Task: estimate the rev-vdW-DF2//r²SCAN+rVV10 result for the reaction O-H* + AlMe2(OiPr) → O-AlMe2* + iPrOH (AlMe2(OiPr) = isopropoxodimethylaluminium) at a full inhibitor layer of (dimethylamino)trimethylsilane (bound by SiMe3(NMe2) + H* → SiC3H9* + C2H7N; 2.8 per nm²), less one molecule per cell, on a-SiO2 with a surface OH coverage of 4.1 per nm² (1.45 nm² supercell) (remark: not checked against measurements; one patch of a glass that a learned potential made; the slab has a lower form).
Answer: reaction energy from the separated reactants to the adsorbed products -1.25 eV and net reaction energy with reactants and products at infinite separation -0.67 eV

Q: What does rev-vdW-DF2 give for the splitting of surface-bound BN into adsorbed boron and nitrogen atoms on Ru(10-15)?
A: The d(B–N) at the transition state for the bond being cleaved is 2.32 angstrom, the magnitude of the imaginary frequency at the transition state in the rigid-slab approximation is 234 1/cm, the net QTAIM charge on the adsorbate in the transition state is -0.72 e and the zero-point energy contribution to the forward activation barrier is -0.04 eV.

Q: What does r²SCAN+rVV10//rev-vdW-DF2 give for CHCHCHC on the (110) surface of tungsten (remark: the same calculation in rev-vdW-DF2 missed its lab check)?
A: The formation energy referenced to gas-phase CH4 and H2 is 2.39 eV.

Q: What does r²SCAN+rVV10 give for PCl3 adsorbed on bare Cu(111) (coverage 1.14 per nm², intact) (remark: at best metastable, as a reacted form is lower in r2SCAN+rVV10)?
A: The deformation energy of the substrate is 0.02 eV, the E_def(adsorbate) is 0.00 eV, the adsorbate-surface interaction energy E_int at the adsorbed geometry is -1.18 eV, the E_ads,nl (nonlocal dispersion part of the adsorption energy) is -0.44 eV, the ΔZPE of adsorption is 0.01 eV and the maximum harmonic frequency of the adsorbate is 465 1/cm.

Q: What does rev-vdW-DF2 give for MoF(ads) on N-precovered Mo(110) with an N areal density of 7.1 × 10^14 cm⁻² (surface cell area 1.12 nm²) (remark: this method missed its lab check on clean surfaces)?
A: The formation energy (reference species: Mo(s), HF(g), H2(g)) is -0.85 eV and the adsorption energy penalty vs. the clean surface (positive = weaker binding) is -0.52 eV.

Q: What does ωB97M-V//ωB97X-D3(BJ) give for the gas-phase dissociative ionization e⁻ + ZnClI → ZnCl + I⁺ + 2 e⁻ (remark: not checked against measurements)?
A: The 0 K thermochemical limit for the reaction is 13.52 eV.

Task: estimate the RPBE//r²SCAN+rVV10 result for the reaction SiH3CH3(g) → SiH2CH3* + H* (dissociative adsorption) at the two atoms of one dimer (bare Si and bare Si) on clean Si(001)-(2×1) with a single subsurface C dopant atom just under the site (2.36 nm² surface cell) (remark: r2SCAN+rVV10 missed its lab check on barriers).
Answer: barrier height referenced to the adsorbed state 0.32 eV, TS energy vs. separated reactants 0.27 eV and reverse barrier 2.08 eV

Task: estimate the HSE06-D3//r²SCAN+rVV10 result for AlMe3 adsorbed on bare tetragonal SrTiO3(001), SrO-ended (coverage 0.83 per nm², intact) (remark: not checked against measurements; the real surface's reconstruction is left out).
Answer: ΔE_ads relative to ½ Al2(CH3)6(g) -2.90 eV

Task: estimate the r²SCAN+rVV10 result for the reaction [C4H9O3P]H* + HfCl4 → [C4H9O3P]HfCl3* + HCl at a full inhibitor layer of butylphosphonic acid (bound by BuPO3H2 + OH* → PC4H10O3* + H2O; 3.3 per nm²), less one molecule per cell, on a-HfO2 with a surface OH coverage of 6.7 per nm² (1.19 nm² supercell) (remark: one patch of a glass that a learned potential made; the reference layer relaxed to a lower form).
Answer: net Bader charge of the reacting O atom at the TS -1.49 e, net Bader charge of the reacting H atom at the TS 0.47 e, net Bader charge of the reacting Hf atom at the TS 2.57 e and net Bader charge of the reacting Cl atom at the TS -0.52 e

Task: estimate the PBEsol + Boltzmann transport with a constant mean free path result for CaIr3Si7 [R-3c] (relaxed using the r2SCAN functional) (remark: not checked against measurements).
Answer: three-axis average of the transverse orbital MR at a field-mean free path product of 100 T nm 2.3 %, three-axis average of the transverse orbital MR at a field-mean free path product of 1000 T nm 49 %, three-axis-averaged longitudinal orbital magnetoresistance at Bλ = 100 T·nm 1.1 % and three-axis-averaged longitudinal orbital magnetoresistance at Bλ = 1000 T·nm 22 %

Task: estimate the HSE06 on r²SCAN geometries result for an O atom (bonded to 1 In, 1 Ga and 1 Zn; 3.00 Å from the defect) at interstitial H (charge -1; as a hydroxyl; nearest metals Ga at 2.5 Å, Ga at 2.7 Å, In at 2.7 Å, Zn at 2.7 Å and Ga at 2.8 Å) in amorphous InGaZnO4 (remark: such values missed their lab check; a learned potential made the glass; it may ionize in a larger cell; metals trap two of the electrons, and in HSE06 such forms are almost never as stable as charge +1; includes a lasting rearrangement of the glass).
Answer: electric quadrupole coupling constant C_Q of the O-17 nucleus 4.58 MHz

Q: What does harmonic transition-state theory on optB88-vdW//rev-vdW-DF2 give for the reaction Al(Me-amd)* → Al* + Me-amd* on Al-terminated θ-CuAl2(001) precovered with 8.2 N per nm² (1.46 nm² cell, Me-amd: N,N'-dimethylacetamidinate) (remark: the same calculation in rev-vdW-DF2 missed its lab check on clean surfaces' barriers; the surface itself rearranges; the layer rearranges into a higher form than its reference, and a lower one may exist; an adsorbed atom has sunk below the surface; the saddle has no imaginary mode on a rigid slab; the search may have missed a lower arrangement of the layer; may include a further rebuilding of the surface; the barrier may be too low, as DFT didn't follow the whole path; DFT didn't follow the whole path)?
A: The 300 °C reverse rate constant per site at unit coverages, log10(k/s⁻¹) is 0.4.

Task: estimate the r²SCAN+rVV10 result for the clean Al(111) surface after uptake of 7.3 F atoms/nm² (0.83 nm² surface cell) (remark: a rebuilt layer, which a real surface needn't reach; this method missed its lab check on level shifts).
Answer: work function 4.71 eV and Δφ vs. the unmodified surface 0.52 eV

Task: estimate the optB88-vdW//r²SCAN+rVV10 result for the reaction O-H* + MoO2Cl2 → O-MoO2Cl* + HCl at a full inhibitor layer of 3-hexyne (bound by hexyne + H* → C6H11*; 2.7 per nm²) on amorphous MoO3 with 4.1 OH per nm² (a model of molybdenum's native oxide) (1.46 nm² cell) (remark: not checked against measurements; one patch of a glass that a learned potential made; the separated products may be too high).
Answer: net reaction energy with reactants and products at infinite separation 0.45 eV

Q: What does transition-state theory on r²SCAN+rVV10 give for p-toluidine adsorbed on clean TiN(100) (lateral cell area 1.16 nm², under 10 Pa of gas) (remark: not checked against measurements)?
A: The lg θ_eq for molecular adsorption at 250 °C, with no reactions considered is -0.5.

Task: estimate the r²SCAN-D4/SMD//B3LYP-D4 result for the aqueous oxidation of the Si-H bond of Si(OSiH3)3-H (a cluster model of silicon's native oxide) by H2O2 with HCl (+3 explicit H2O, [preassociated etchant] = 1 M, stepwise oxidation) (remark: this method missed its lab check; in ωB97M-V/SMD it lies below a neighboring minimum, so is no barrier from that side).
Answer: activation free energy ΔG‡ from the isolated reactants to TS1 at 25 °C (H transfer with formation of the Si-O bond) 74.3 kJ mol⁻¹